Computed values

r²SCAN+rVV10 gives the P21/c monoclinic phase of HfO₂ with Ca dopants on 6.25% of cation sites and W co-dopants on 6.25% (zero pressure, one Hf₂₈Ca₂W₂O₆₄ SQS) a density of 9.778 g/cc and an effective frequency of the polar lattice vibrations of 335 1/cm.